First-principles data

## TiWS4 (P63/mmc)
r²SCAN+rVV10 results
formation energy per atom: -1.18 eV atom⁻¹

## chalcopyrite ZnGeAs2 (I-42d)
r²SCAN+rVV10 results
shear modulus G: 44 GPa
modulus of elasticity in tension: 110 GPa

## ScRuN (scandium ruthenium nitride) (Pmma), nonmagnetic calculation
DFT-r2SCAN results
average volume per atom: 12.7 A^3/atom

## Cs-Ba-Bi compound CsBaBi (Pnma), start: r²SCAN
G0W0 from r²SCAN results
smallest direct quasiparticle gap from G0W0 on top of r2SCAN: 1.74 eV
E_g,dir − E_g (G0W0 on r2SCAN): 0.00 eV

## BiInNbTe5 (bismuth indium niobium telluride) (P3)
r²SCAN+rVV10 results
formation energy per atom: -0.31 eV atom⁻¹

## CrMn4C3 (chromium manganese carbide) (Cmcm)
DFT-r2SCAN results
calculated energy band gap: 0.00 eV

## In2Sn3Si2 (indium tin silicide) (I4/mmm)
DFT-r2SCAN results
calculated energy band gap: 0.00 eV

## CoF3 (C2/m)
the RPA on the spins' coupling (on r²SCAN+U's orbitals) results
RPA energy difference ΔE = E(AFM) − E(FM): -122 meV per magnetic atom
single-anion-mediated magnetic coupling from the RPA: -20.3 meV

## Sc2O2Te (P63/mmc)
r²SCAN+rVV10 results
formation energy per atom: -3.00 eV atom⁻¹

## AgCuFeCrO4 (Pmm2)
r²SCAN+U results
formation energy per atom: -1.44 eV atom⁻¹

## CoMn2O5(OH) (Pmn21)
DFT-r2SCAN results
K_0: 215 GPa

## ZnPdScF7 (P-1)
DFT-r2SCAN results
formation energy per atom: -2.88 eV atom⁻¹